- intermetallic WRh (P-6m2): DFT-PBEsol heat of formation -0.08 eV per atom
- gallium germanide GaGe3 (Fm-3m): DFT (LDA) heat of formation 0.25 eV per atom
- CaF2 (Fm-3m): DFT-PBEsol heat of formation -3.97 eV per atom; vs measured: formation enthalpy -290 kcal/mol (298 K)
- bismuth aluminum antimonide BiAlSb2 (P-4m2): MACE-MPA-0+D3(BJ) (machine-learned potential) heat of formation 0.15 eV per atom
- lead tetrafluorostannate (R-3m): SevenNet-l3i5 (machine-learned potential) heat of formation -2.35 eV per atom
- ordered Hf0.5Zr0.5Cl3 (P312): DFT (LDA) heat of formation -2.20 eV per atom
- YMnAl (P4/nmm): DFT-PBEsol heat of formation -0.16 eV per atom
- In2GaPAs2 (Imm2): PBE+D3(BJ) heat of formation -0.20 eV per atom
- TaSiC2 (P3m1): PET-OMat-S (machine-learned potential) heat of formation -0.04 eV per atom
- ordered Sn0.375Si0.625 (R3m): DFT-r2SCAN heat of formation 0.14 eV per atom
- strontium magnesium iron hydride SrMg2FeH8 (P-3m1): PET-OMat-S (machine-learned potential) heat of formation -0.40 eV per atom
- Mo3Se4Te2 (P-3m1): rev-vdW-DF2 heat of formation -0.32 eV per atom
- Ni6SbSe2 (I4mm): DFT-PBE heat of formation -0.05 eV per atom
- potassium iron trifluoride (Pm-3m): DFT-PBEsol heat of formation -2.25 eV per atom
- Ta2V3CN4 (Cm): r²SCAN+rVV10 (remark: doubtful: it includes the strain energy of another functional's geometry) heat of formation -1.17 eV per atom
- ZnBiAlS4 (I-4): PET-MAD-S 1.6+D3(BJ) (machine-learned potential) heat of formation -0.83 eV per atom
- In4Te2SeS (Cm): DFT-PBEsol heat of formation -0.32 eV per atom
- Sn3C2Ge (Cmc21): PW91 (remark: doubtful: it includes the strain energy of another functional's geometry) heat of formation 0.71 eV per atom
- KBe2BO3F2 (R32), started as R32: PBE+D3 heat of formation -2.89 eV per atom
- ZnSnGe2O4 (I4mm): DFT-r2SCAN (remark: doubtful: it includes the strain energy of another functional's geometry) heat of formation -1.27 eV per atom
- potassium bismuth lead oxide KBiPb2O6 (I-42m): DFT-r2SCAN heat of formation -1.11 eV per atom
- hexagonal Laves phase Be2V: PET-OMat-S (machine-learned potential) heat of formation -0.24 eV per atom
- calcium aluminum zirconium oxide CaAl2ZrO6 (P4/mmm): DFT-PBEsol heat of formation -3.03 eV per atom
- Ga5AlP4As2 (Cm): PET-OMat-S+D3(BJ) (machine-learned potential) heat of formation -0.39 eV per atom
- tungsten chromium oxide WCrO6 (Pm): PBE+D3(BJ) heat of formation -1.82 eV per atom
- niobium mononitride (Fm-3m): PBE+SOC heat of formation -0.96 eV per atom; vs measured: NbN (phase not stated): formation enthalpy -59 kcal/mol (298 K)
- δ-WN (P-6m2): DFT-PBE heat of formation -0.09 eV per atom; vs measured: formation enthalpy -0.127 eV/atom (δ, WC-type, 298 K)
- HfSi2CGe2 (P3m1): PET-MAD-S 1.6 (machine-learned potential) heat of formation -0.05 eV per atom
- TiGeO4 (Cmmm): DFT-PBEsol heat of formation -2.46 eV per atom
- Cd6S3SeTe2 (P3m1): PET-OMat-S (machine-learned potential) heat of formation -0.55 eV per atom
- MgPb3S2Se2 (Cm): PET-OMAD-S (machine-learned potential) heat of formation -0.72 eV per atom
- intermetallic WMoRu5Ir (Amm2): WC (remark: doubtful: it includes the strain energy of another functional's geometry) heat of formation -0.15 eV per atom